DFT results

With r2SCAN+rVV10//rev-vdW-DF2, we obtain for *SiSiSi → *Si2 + *Si over Ir(111) (remark: the same calculation in rev-vdW-DF2 missed its lab check; an adsorbate's atoms are at most weakly bonded to each other; the barrier may be too low, as DFT didn't follow the whole path; a reactant or product has no intact minimum) an activation energy (Ea) relative to the adsorbed reactant state of 0.42 eV. Calculations on the loss of one O atom from adsorbed CH3CCHC(CH3)O to the Co/Si-terminated CoSi(100) surface, leaving CH3CCHCCH3* and O* with optB88-vdW//rev-vdW-DF2 (remark: the same calculation in rev-vdW-DF2 missed its lab check) yield an activation energy (Ea) relative to the adsorbed reactant state of 0.51 eV. With rev-vdW-DF2, we obtain for SiHF_ads → SiH_ads + F_ads on silicon-terminated NbSi2(10-12) (remark: this method missed its lab check; the surface itself rearranges) an activation energy (Ea) relative to the adsorbed reactant state of 0.69 eV. With rev-vdW-DF2, we obtain for the reaction CHNH2* → CHNH* + H* on Al/Co-terminated CoAl(110) (remark: this method missed its lab check) an activation energy (Ea) relative to the adsorbed reactant state of 0.81 eV. Calculations on the reaction HMe-amd* → Me-amd* + H* on Rh(111) (HMe-amd: N,N'-dimethylacetamidine, Me-amd: N,N'-dimethylacetamidinate) with rev-vdW-DF2 (remark: this method missed its lab check) yield an activation energy (Ea) relative to the adsorbed reactant state of 0.73 eV and an apparent activation energy relative to the gas-phase reactant of -1.33 eV. With RPBE//rev-vdW-DF2, we obtain for the reaction SiH2N(CH3)2* → SiHN(CH3)2* + H* on Si-terminated Mo5Si3(110) (remark: the barrier may be too low, as DFT didn't follow the whole path) an activation energy (Ea) relative to the adsorbed reactant state of 0.70 eV. With RPBE//rev-vdW-DF2, we obtain for *CH4 → *CH3 + *H over Mo(111) (remark: the reactant is unbound in this method, so this means little) an activation energy (Ea) relative to the adsorbed reactant state of 0.77 eV. Calculations on the reaction CH2CO* → CH2* + CO* on Ni(111) with RPBE//rev-vdW-DF2 yield an activation energy (Ea) relative to the adsorbed reactant state of 0.26 eV and an apparent activation energy relative to the gas-phase reactant of -0.14 eV. Calculations on the reaction cyclo[C(CHCH)CHCHCHCH]* → cyclo[C(CHC)CHCHCHCH]* + H* on Al-terminated RuAl(100) with rev-vdW-DF2 (remark: this method missed its lab check) yield an activation energy (Ea) relative to the adsorbed reactant state of 1.01 eV. Calculations on Al(CH3)2ClF_ads → Al(CH3)2Cl_ads + F_ads on aluminum-terminated Al3Ta(110) with RPBE//rev-vdW-DF2 (remark: the barrier may be too low, as DFT didn't follow the whole path) yield an activation energy (Ea) relative to the adsorbed reactant state of 1.20 eV. Calculations on the reaction SiH2Cl2* → SiH2Cl* + Cl* on Si-terminated ZrSi2(021) (axes c < a < b) with optB88-vdW//rev-vdW-DF2 (remark: the same calculation in rev-vdW-DF2 missed its lab check; DFT didn't follow the whole path) yield an activation energy (Ea) relative to the adsorbed reactant state of 0.24 eV and an apparent activation energy relative to the gas-phase reactant of -0.27 eV. Calculations on the loss of one I atom from adsorbed Ti(NH3)I4 to the N/Ti-terminated TiN(100) surface, leaving Ti(NH3)I3* and I* with rev-vdW-DF2 (remark: this method missed its lab check) yield an activation energy (Ea) relative to the adsorbed reactant state of 0.51 eV. With optB88-vdW//rev-vdW-DF2, we obtain for CH2CHCHC_ads → CHCHCHC_ads + H_ads on aluminum-terminated Al3Ti(110) (remark: the same calculation in rev-vdW-DF2 missed its lab check) an activation energy (Ea) relative to the adsorbed reactant state of 1.38 eV. With rev-vdW-DF2, we obtain for CH3C(CH)NC(CH3)N(a) → CH3C(CH)N(a) + CH3CN(a), NiAl(110), Al/Ni termination (remark: this method missed its lab check) an activation energy (Ea) relative to the adsorbed reactant state of 1.36 eV. Calculations on the loss of one F atom from adsorbed Al(C2H5)3F to the Al/Ir-terminated IrAl(110) surface, leaving Al(C2H5)3* and F* with optB88-vdW//rev-vdW-DF2 (remark: the same calculation in rev-vdW-DF2 missed its lab check; a bond is so stretched that an adsorbate may be little more than its pieces) yield an activation energy (Ea) relative to the adsorbed reactant state of 1.49 eV. With optB88-vdW//rev-vdW-DF2, we obtain for SiCl2F2_ad → SiCl2F_ad + F_ad on RhSi(011) (MnP-type, Si-terminated, axes b < a < c) (remark: the same calculation in rev-vdW-DF2 missed its lab check; further bonds break past the saddle) an activation energy (Ea) relative to the adsorbed reactant state of 0.84 eV and an apparent activation energy relative to the gas-phase reactant of 0.36 eV. With optB88-vdW//rev-vdW-DF2, we obtain for the reaction Al(C2H5)3* → Al(C2H5)2* + C2H5* on Al/Sc-terminated Al3Sc(111) (remark: the same calculation in rev-vdW-DF2 missed its lab check) an activation energy (Ea) relative to the adsorbed reactant state of 0.21 eV and an apparent activation energy relative to the gas-phase reactant of -1.27 eV. With RPBE//rev-vdW-DF2, we obtain for the fragmentation of adsorbed SiCl2SiCl3 into SiCl3 and SiCl2 adspecies on Si-terminated t-MoSi2(112) (remark: only an estimate, as no saddle converged) an activation energy (Ea) relative to the adsorbed reactant state of 1.00 eV. With rev-vdW-DF2, we obtain for Al(N(CH3)2)2Cl* → Al(N(CH3)2)2* + Cl* on the Al-terminated θ-CuAl2(001) surface (remark: this method missed its lab check) an activation energy (Ea) relative to the adsorbed reactant state of 0.86 eV and an apparent activation energy relative to the gas-phase reactant of -1.93 eV. Calculations on the reaction Rh(Me-amd)(CO)2* → Rh(Me-amd)(CO)* + CO* on Al/Rh-terminated RhAl(110) (Me-amd: N,N'-dimethylacetamidinate) with RPBE//rev-vdW-DF2 yield an activation energy (Ea) relative to the adsorbed reactant state of 0.25 eV and an apparent activation energy relative to the gas-phase reactant of -0.75 eV. Calculations on the reaction Co(Cp)* → Co* + (Cp)* on Si-terminated CoSi2(111) precovered with 16.1 Si per nm² (1.12 nm² cell) with optB88-vdW//rev-vdW-DF2 (remark: the same calculation in rev-vdW-DF2 missed its lab check on clean surfaces' barriers) yield an activation energy (Ea) relative to the adsorbed reactant state of 1.66 eV, a reverse activation barrier from the separately adsorbed products of 0.54 eV and a change in transition-state energy from the clean surface, with both energies relative to the gas of 0.69 eV. Calculations on *CH3NC(CH3)NCH2 → *CH3NC(CH3)NCH + *H over Ru(0001) with rev-vdW-DF2 (remark: this method missed its lab check) yield an activation energy (Ea) relative to the adsorbed reactant state of 0.47 eV and an apparent activation energy relative to the gas-phase reactant of -2.94 eV. With r2SCAN+rVV10//rev-vdW-DF2, we obtain for the reaction CO2* → CO* + O* on Si-terminated TaSi2(10-12) (remark: the same calculation in rev-vdW-DF2 missed its lab check; the surface itself rearranges) an activation energy (Ea) relative to the adsorbed reactant state of 0.62 eV. Calculations on scission of surface-bound CH2CH into surface-bound CH2 and CH on Cu(111) with RPBE//rev-vdW-DF2 yield an activation energy (Ea) relative to the adsorbed reactant state of 1.72 eV.